Relaxed structures from a DFT study of Zn on Ge's site at the Lomer edge dislocation in Ge (Fd-3m)

They can include metastable forms and reference structures, such as a clean host or a free molecule. Learned potentials proposed many of the starting structures, and made any amorphous part.

The defect in the dipole's cell (Ge559Zn), relaxed in r2SCAN:
560
Lattice="19.962 -20.1924 -2.0262 19.9653 20.1924 1.9898 0 0 16.0607" pbc="T T T"
Ge 20.028 -18.035 -0.018
Ge 18.149 -16.551 -0.019
Ge 22.134 -16.592 -0.022
Ge 20.47 -12.274 -0.021
Ge 24.487 -12.277 -0.025
Ge 16.563 -12.213 -0.021
Ge 12.66 -12.043 0.011
Ge 26.561 -10.857 -0.027
Ge 18.541 -10.796 -0.02
Ge 22.485 -10.827 -0.024
Ge 10.645 -10.73 0.005
Ge 14.664 -10.735 -0.002
Ge 8.646 -6.761 -0.008
Ge 12.642 -6.759 -0.012
Ge 16.516 -6.6 -0.016
Ge 20.391 -6.491 -0.021
Ge 24.424 -6.46 -0.025
Ge 28.557 -6.32 -0.027
Ge 32.662 -6.321 -0.029
Ge 10.643 -5.463 -0.01
Ge 6.781 -5.254 -0.008
Ge 14.506 -5.253 -0.013
Ge 18.355 -5.051 -0.019
Ge 22.335 -5.036 -0.021
Ge 26.399 -4.968 -0.024
Ge 34.818 -4.97 -0.03
Ge 30.609 -4.79 -0.028
Ge 9.397 -1.299 -0.011
Ge 11.891 -1.299 -0.012
Ge 5.625 -0.812 -0.007
Ge 15.662 -0.811 -0.019
Ge 1.587 -0.739 -0.006
Ge 19.702 -0.739 -0.023
Ge 23.744 -0.69 -0.028
Ge 37.475 -0.691 -0.041
Ge 27.817 -0.592 -0.008
Ge 33.403 -0.597 -0.011
Ge 19.672 -19.443 1.99
Ge 22.32 -15.158 1.986
Ge 18.339 -15.132 1.989
Ge 20.378 -13.7 1.987
Ge 24.413 -13.742 1.983
Ge 16.504 -13.577 1.992
Ge 10.644 -9.398 2.008
Ge 14.666 -9.4 2.003
Ge 18.549 -9.398 1.989
Ge 22.49 -9.374 1.983
Ge 26.565 -9.353 1.981
Ge 30.609 -9.347 1.979
Ge 8.628 -8.082 2.004
Ge 12.659 -8.081 2
Ge 16.59 -7.961 1.997
Ge 20.482 -7.921 1.986
Ge 24.495 -7.928 1.983
Ge 28.581 -7.84 1.98
Ge 10.643 -4.16 1.995
Ge 6.867 -3.889 1.997
Ge 14.422 -3.888 1.992
Ge 18.177 -3.629 1.985
Ge 22.161 -3.597 1.983
Ge 26.267 -3.513 1.988
Ge 34.953 -3.516 1.985
Ge 30.61 -3.26 1.984
Ge 8.87 -2.586 1.996
Ge 12.417 -2.588 1.996
Ge 5.185 -2.209 2.001
Ge 16.103 -2.207 1.99
Ge 20.057 -2.148 1.987
Ge 24.081 -2.111 1.984
Ge 37.137 -2.111 1.971
Ge 28.24 -1.999 1.998
Ge 32.979 -2.002 1.994
Ge 8.267 1.975 2.001
Ge 13.022 1.975 1.994
Ge 4.09 2.115 2.004
Ge 17.2 2.116 1.99
Ge 21.226 2.157 1.987
Ge 25.178 2.218 1.987
Ge 36.042 2.218 1.977
Ge 28.852 2.605 2.001
Ge 32.37 2.603 2.004
Ge 10.643 3.238 1.997
Ge 6.291 3.496 2
Ge 14.997 3.495 1.994
Ge 19.118 3.601 1.99
Ge 23.104 3.64 1.987
Ge 26.851 3.908 1.981
Ge 34.369 3.908 1.975
Ge 30.611 4.194 2.007
Ge 8.616 7.82 1.998
Ge 12.676 7.82 1.996
Ge 16.767 7.914 1.991
Ge 20.786 7.916 1.985
Ge 24.693 7.978 1.978
Ge 28.598 8.146 2.002
Ge 10.645 9.325 1.997
Ge 14.692 9.334 1.994
Ge 18.769 9.362 1.989
Ge 22.714 9.395 1.981
Ge 26.592 9.453 1.994
Ge 24.738 13.592 1.982
Ge 16.832 13.731 1.994
Ge 20.863 13.7 1.989
Ge 22.898 15.14 1.986
Ge 18.918 15.155 1.99
Ge 20.035 -18.034 3.997
Ge 22.14 -16.59 3.994
Ge 18.158 -16.548 3.997
Ge 20.475 -12.273 3.996
Ge 24.49 -12.276 3.991
Ge 16.576 -12.206 4.001
Ge 12.656 -12.074 4.004
Ge 26.563 -10.857 3.989
Ge 18.549 -10.789 3.999
Ge 22.487 -10.826 3.992
Ge 10.643 -10.747 4.005
Ge 14.658 -10.75 4.002
Ge 8.642 -6.748 4.007
Ge 12.645 -6.746 4.002
Ge 16.524 -6.587 4
Ge 20.391 -6.491 3.993
Ge 24.421 -6.464 3.992
Ge 28.556 -6.324 3.99
Ge 32.662 -6.324 3.987
Ge 10.642 -5.457 4.005
Ge 6.777 -5.245 4.006
Ge 14.511 -5.244 4.002
Ge 18.362 -5.043 3.997
Ge 22.336 -5.036 3.993
Ge 26.395 -4.975 3.994
Ge 34.822 -4.977 3.989
Ge 30.608 -4.795 3.99
Ge 9.397 -1.301 4.005
Ge 11.89 -1.301 4.004
Ge 5.629 -0.815 4.011
Ge 15.658 -0.813 3.999
Ge 1.595 -0.744 4.013
Ge 19.694 -0.743 3.997
Ge 23.735 -0.696 3.994
Ge 37.484 -0.695 3.981
Ge 27.834 -0.565 3.993
Ge 33.386 -0.566 3.989
Ge 7.859 0.561 4.008
Ge 13.428 0.561 4.001
Ge 3.75 0.698 4.012
Ge 17.537 0.699 3.998
Ge 21.58 0.749 3.995
Ge 25.611 0.819 3.995
Ge 35.609 0.82 3.985
Ge 29.365 1.302 3.997
Ge 31.855 1.301 3.999
Ge 10.645 4.773 4.005
Ge 6.427 4.957 4.008
Ge 14.864 4.956 4.001
Ge 18.934 5.035 3.997
Ge 22.916 5.059 3.993
Ge 26.761 5.272 3.989
Ge 34.459 5.273 3.983
Ge 30.611 5.481 4.006
Ge 8.589 6.302 4.006
Ge 12.7 6.302 4.003
Ge 16.839 6.449 4
Ge 20.875 6.492 3.996
Ge 24.749 6.614 3.99
Ge 28.619 6.788 3.991
Ge 32.601 6.79 3.988
Ge 14.69 10.838 4.002
Ge 18.765 10.815 3.998
Ge 22.705 10.794 3.99
Ge 26.589 10.789 3.999
Ge 24.664 12.23 3.995
Ge 16.759 12.262 4
Ge 20.771 12.27 3.994
Ge 12.673 12.352 4.004
Ge 19.095 16.594 3.996
Ge 23.076 16.562 3.992
Ge 21.196 18.044 3.992
Ge 19.671 -19.442 6.005
Ge 22.32 -15.158 6.003
Ge 18.338 -15.132 6.006
Ge 20.378 -13.7 6.004
Ge 24.413 -13.742 5.999
Ge 16.504 -13.578 6.009
Ge 10.644 -9.397 6.002
Ge 14.664 -9.4 6.001
Ge 18.549 -9.396 6.009
Ge 22.488 -9.377 6.001
Ge 26.564 -9.355 5.998
Ge 30.608 -9.348 5.995
Ge 8.627 -8.081 6.01
Ge 12.658 -8.079 6.005
Ge 16.589 -7.961 6.005
Ge 20.482 -7.919 6.005
Ge 24.492 -7.933 6
Ge 28.58 -7.842 5.996
Ge 10.643 -4.16 6.014
Ge 6.867 -3.89 6.016
Ge 14.421 -3.889 6.012
Ge 18.175 -3.631 6.006
Ge 22.156 -3.602 6.001
Ge 26.268 -3.507 5.997
Ge 34.95 -3.508 5.992
Ge 30.61 -3.254 5.994
Ge 8.87 -2.586 6.014
Ge 12.416 -2.588 6.013
Ge 5.186 -2.21 6.019
Ge 16.102 -2.208 6.008
Ge 20.055 -2.15 6.006
Ge 24.074 -2.117 6.001
Ge 37.142 -2.116 5.988
Ge 28.24 -1.986 5.997
Ge 32.978 -1.986 5.992
Ge 8.269 1.975 6.016
Ge 13.02 1.975 6.009
Ge 4.095 2.115 6.02
Ge 17.195 2.116 6.006
Ge 21.218 2.157 6.002
Ge 25.168 2.221 6
Ge 36.05 2.223 5.99
Ge 28.84 2.599 5.994
Ge 32.38 2.598 5.996
Ge 10.643 3.239 6.013
Ge 6.294 3.496 6.016
Ge 14.993 3.496 6.01
Ge 19.112 3.602 6.006
Ge 23.095 3.643 6.002
Ge 26.842 3.91 5.997
Ge 34.375 3.911 5.992
Ge 30.61 4.176 5.995
Ge 8.617 7.82 6.014
Ge 12.675 7.82 6.011
Ge 16.763 7.915 6.008
Ge 20.779 7.919 6.003
Ge 24.677 7.985 5.999
Ge 28.598 8.117 5.996
Ge 10.645 9.324 6.013
Ge 14.69 9.335 6.01
Ge 18.765 9.364 6.007
Ge 22.703 9.403 6.001
Ge 26.594 9.44 5.999
Ge 24.729 13.605 5.997
Ge 16.835 13.725 6.012
Ge 20.862 13.7 6.003
Ge 22.89 15.149 6.001
Ge 18.918 15.156 6.004
Ge 20.027 -18.034 8.013
Ge 18.148 -16.551 8.013
Ge 22.134 -16.591 8.01
Ge 20.467 -12.275 8.014
Ge 24.486 -12.277 8.008
Ge 16.561 -12.212 8.022
Ge 12.655 -12.047 7.999
Ge 26.56 -10.858 8.006
Ge 18.54 -10.796 8.018
Ge 22.482 -10.829 8.01
Ge 10.642 -10.729 8.005
Ge 14.66 -10.737 8.006
Ge 8.645 -6.76 8.023
Ge 12.641 -6.758 8.019
Ge 16.516 -6.598 8.018
Ge 20.391 -6.489 8.012
Ge 24.42 -6.464 8.004
Ge 28.556 -6.323 8.002
Ge 32.662 -6.323 7.999
Ge 10.642 -5.463 8.02
Ge 6.78 -5.252 8.023
Ge 14.506 -5.252 8.019
Ge 18.355 -5.05 8.015
Ge 22.335 -5.035 8.011
Ge 26.395 -4.975 8
Ge 34.821 -4.975 7.995
Ge 30.609 -4.794 7.999
Ge 9.397 -1.3 8.022
Ge 11.89 -1.3 8.021
Ge 5.629 -0.814 8.027
Ge 15.658 -0.812 8.015
Ge 1.595 -0.742 8.03
Ge 19.694 -0.742 8.013
Ge 23.734 -0.696 8.008
Ge 37.484 -0.694 7.995
Ge 27.833 -0.566 8
Ge 33.385 -0.564 7.996
Ge 7.858 0.561 8.025
Ge 13.428 0.561 8.017
Ge 3.75 0.699 8.028
Ge 17.537 0.7 8.014
Ge 21.58 0.749 8.01
Ge 25.611 0.819 8.004
Ge 35.608 0.821 7.994
Ge 29.364 1.301 7.991
Ge 31.854 1.302 7.993
Ge 10.645 4.773 8.021
Ge 6.426 4.957 8.024
Ge 14.864 4.956 8.018
Ge 18.934 5.035 8.014
Ge 22.915 5.059 8.011
Ge 26.76 5.272 8.006
Ge 34.458 5.273 8.001
Ge 30.61 5.481 7.984
Ge 8.589 6.302 8.022
Ge 12.7 6.302 8.02
Ge 16.838 6.449 8.017
Ge 20.874 6.492 8.013
Ge 24.748 6.614 8.008
Ge 28.618 6.788 8.002
Ge 32.6 6.79 7.999
Ge 14.691 10.837 8.019
Ge 18.766 10.814 8.016
Ge 22.703 10.797 8.011
Ge 26.586 10.793 7.997
Ge 24.662 12.234 8.002
Ge 12.674 12.35 8.02
Ge 16.761 12.259 8.018
Ge 20.77 12.273 8.013
Ge 19.098 16.59 8.014
Ge 23.078 16.56 8.013
Ge 21.198 18.042 8.012
Ge 19.659 -19.444 10.019
Ge 22.304 -15.16 10.02
Ge 18.31 -15.135 10.024
Ge 20.36 -13.705 10.022
Ge 24.403 -13.744 10.016
Ge 16.471 -13.589 10.032
Ge 10.643 -9.415 10.027
Ge 14.654 -9.417 10.026
Ge 18.547 -9.397 10.022
Ge 22.488 -9.374 10.016
Ge 26.564 -9.353 10.012
Ge 30.608 -9.346 10.009
Ge 8.632 -8.091 10.029
Ge 12.653 -8.09 10.025
Ge 16.579 -7.972 10.025
Ge 20.48 -7.92 10.019
Ge 24.494 -7.928 10.014
Ge 28.58 -7.839 10.011
Ge 10.643 -4.163 10.028
Ge 6.868 -3.892 10.031
Ge 14.421 -3.891 10.027
Ge 18.176 -3.631 10.021
Ge 22.16 -3.597 10.019
Ge 26.266 -3.514 10.005
Ge 34.952 -3.513 10.001
Ge 30.61 -3.26 10.005
Ge 8.871 -2.588 10.029
Ge 12.416 -2.59 10.028
Ge 5.186 -2.21 10.035
Ge 16.101 -2.209 10.023
Ge 20.056 -2.149 10.021
Ge 24.08 -2.111 10.018
Ge 37.136 -2.11 10.005
Ge 28.239 -2.001 9.996
Ge 32.978 -1.999 9.992
Ge 8.267 1.976 10.032
Ge 13.022 1.975 10.025
Ge 4.09 2.116 10.036
Ge 17.2 2.116 10.021
Ge 21.226 2.157 10.018
Ge 25.176 2.217 10.012
Ge 36.041 2.219 10.003
Ge 28.85 2.604 9.985
Ge 32.368 2.604 9.989
Ge 10.643 3.238 10.029
Ge 6.291 3.496 10.032
Ge 14.997 3.496 10.026
Ge 19.118 3.601 10.022
Ge 23.103 3.64 10.019
Ge 26.849 3.907 10.015
Ge 34.367 3.909 10.009
Ge 30.608 4.193 9.982
Ge 8.615 7.82 10.03
Ge 12.676 7.819 10.028
Ge 16.767 7.914 10.025
Ge 20.785 7.917 10.022
Ge 24.69 7.979 10.02
Ge 28.593 8.149 9.987
Ge 10.645 9.324 10.029
Ge 14.691 9.334 10.027
Ge 18.769 9.363 10.025
Ge 22.712 9.397 10.02
Ge 26.588 9.457 10
Ge 24.737 13.593 10.017
Ge 16.835 13.728 10.023
Ge 20.862 13.703 10.022
Ge 22.897 15.142 10.02
Ge 18.918 15.158 10.023
Ge 29.379 1.234 11.936
Ge 31.841 1.24 11.944
Ge 19.95 -18.029 12.028
Ge 22.088 -16.593 12.024
Ge 18.042 -16.548 12.027
Ge 20.468 -12.273 12.026
Ge 24.486 -12.276 12.022
Ge 16.563 -12.209 12.031
Ge 12.64 -12.099 12.034
Ge 26.56 -10.856 12.02
Ge 10.643 -10.752 12.035
Ge 14.639 -10.764 12.032
Ge 18.541 -10.793 12.029
Ge 22.483 -10.826 12.023
Ge 8.646 -6.762 12.037
Ge 12.641 -6.76 12.033
Ge 16.516 -6.599 12.031
Ge 20.39 -6.491 12.025
Ge 24.423 -6.46 12.021
Ge 28.556 -6.32 12.018
Ge 32.661 -6.32 12.015
Ge 10.642 -5.464 12.035
Ge 6.782 -5.254 12.038
Ge 14.505 -5.254 12.033
Ge 18.355 -5.051 12.028
Ge 22.335 -5.036 12.024
Ge 26.399 -4.968 12.019
Ge 34.818 -4.969 12.013
Ge 30.608 -4.79 12.017
Ge 9.397 -1.3 12.036
Ge 11.891 -1.301 12.036
Ge 5.626 -0.813 12.043
Ge 15.662 -0.812 12.031
Ge 1.588 -0.739 12.047
Ge 19.702 -0.74 12.03
Ge 23.744 -0.691 12.03
Ge 37.475 -0.689 12.017
Ge 27.816 -0.596 12
Ge 33.403 -0.592 11.997
Ge 7.857 0.56 12.039
Ge 13.431 0.56 12.032
Ge 3.744 0.697 12.043
Ge 17.544 0.698 12.028
Ge 21.594 0.746 12.023
Ge 25.633 0.813 12.015
Ge 35.587 0.817 12.006
Ge 10.645 4.774 12.035
Ge 6.42 4.957 12.04
Ge 14.87 4.956 12.033
Ge 18.948 5.033 12.031
Ge 22.939 5.056 12.03
Ge 26.812 5.274 12.023
Ge 34.403 5.275 12.017
Ge 30.599 5.464 11.978
Ge 8.585 6.302 12.038
Ge 12.702 6.301 12.035
Ge 16.846 6.447 12.033
Ge 20.89 6.488 12.03
Ge 24.778 6.601 12.031
Ge 28.645 6.816 11.976
Ge 32.562 6.809 11.978
Ge 14.691 10.839 12.033
Ge 18.765 10.817 12.031
Ge 22.705 10.796 12.024
Ge 26.598 10.773 12.023
Ge 24.673 12.22 12.024
Ge 16.759 12.263 12.032
Ge 20.772 12.271 12.027
Ge 12.673 12.353 12.034
Ge 19.094 16.596 12.032
Ge 23.078 16.561 12.028
Ge 21.197 18.044 12.028
Ge 19.657 -19.445 14.036
Ge 22.306 -15.16 14.03
Ge 18.315 -15.135 14.032
Ge 20.364 -13.703 14.03
Ge 24.405 -13.744 14.027
Ge 16.475 -13.59 14.03
Ge 10.645 -9.415 14.043
Ge 14.655 -9.417 14.037
Ge 18.548 -9.397 14.036
Ge 22.489 -9.373 14.03
Ge 26.564 -9.352 14.027
Ge 30.608 -9.345 14.024
Ge 8.633 -8.091 14.045
Ge 12.654 -8.089 14.041
Ge 16.58 -7.972 14.037
Ge 20.481 -7.92 14.033
Ge 24.494 -7.928 14.029
Ge 28.58 -7.838 14.026
Ge 10.644 -4.163 14.043
Ge 6.868 -3.893 14.045
Ge 14.421 -3.893 14.04
Ge 18.175 -3.633 14.034
Ge 22.158 -3.602 14.031
Ge 26.272 -3.506 14.027
Ge 34.947 -3.507 14.023
Ge 30.61 -3.253 14.025
Ge 8.871 -2.589 14.043
Ge 12.416 -2.59 14.043
Ge 5.186 -2.213 14.049
Ge 16.102 -2.211 14.037
Ge 20.056 -2.153 14.035
Ge 24.078 -2.118 14.031
Ge 37.139 -2.117 14.018
Ge 28.242 -1.982 14.028
Ge 32.975 -1.983 14.022
Ge 8.258 1.976 14.046
Ge 13.031 1.975 14.039
Ge 17.232 2.118 14.035
Ge 21.305 2.161 14.032
Ge 25.357 2.237 14.029
Ge 35.864 2.239 14.022
Ge 29.127 2.483 14.02
Ge 32.091 2.486 14.032
Ge 10.643 3.241 14.043
Ge 6.275 3.496 14.046
Ge 15.013 3.494 14.04
Ge 19.166 3.598 14.036
Ge 23.214 3.642 14.033
Ge 27.112 3.92 14.029
Ge 34.111 3.921 14.022
Zn 30.609 4.418 14.026
Ge 8.615 7.821 14.045
Ge 12.676 7.821 14.042
Ge 16.767 7.915 14.039
Ge 20.786 7.918 14.034
Ge 24.69 7.982 14.03
Ge 28.614 8.092 14.027
Ge 10.645 9.325 14.043
Ge 14.692 9.335 14.041
Ge 18.769 9.364 14.038
Ge 22.713 9.399 14.031
Ge 26.614 9.426 14.029
Ge 24.737 13.593 14.029
Ge 16.832 13.731 14.04
Ge 20.863 13.701 14.035
Ge 22.897 15.14 14.033
Ge 18.919 15.156 14.036
Ge 4.059 2.118 14.05
Ge 13.431 0.561 16.047
Ge 17.544 0.699 16.043
Ge 21.594 0.748 16.041
Ge 25.633 0.815 16.045
Ge 35.586 0.813 16.034
Ge 14.87 4.956 16.046
Ge 18.949 5.032 16.04
Ge 22.943 5.054 16.036
Ge 26.817 5.274 16.034
Ge 34.407 5.275 16.028
Ge 12.703 6.301 16.048
Ge 16.848 6.447 16.044
Ge 20.893 6.487 16.039
Ge 24.782 6.6 16.028
Ge 14.691 10.839 16.048
Ge 18.765 10.817 16.045
Ge 22.706 10.796 16.038
Ge 26.599 10.773 16.034
Ge 24.674 12.22 16.035
Ge 16.759 12.263 16.046
Ge 20.772 12.271 16.041
Ge 12.674 12.354 16.049
Ge 19.096 16.59 16.044
Ge 23.079 16.558 16.041
Ge 21.197 18.039 16.041
Ge 7.855 0.561 16.054
Ge 3.743 0.697 16.058
Ge 29.38 1.238 16.109
Ge 31.842 1.234 16.113
Ge 10.645 4.774 16.051
Ge 6.421 4.957 16.053
Ge 30.617 5.465 16.073
Ge 8.586 6.302 16.051
Ge 28.655 6.81 16.074
Ge 32.572 6.816 16.073
